First-principles data

Crystal & Space group & System & Theory & Scalar surface stress ½ Tr f (positive if tensile) [N/m] \\
\hline
Pb$_4$Zr$_3$TiO$_{12}$ (100) surface & I4mm & outermost layer half a layer of Pb$_4$O$_4$, subsurface Zr$_3$TiO$_8$ & r2SCAN meta-GGA & 1.2 \\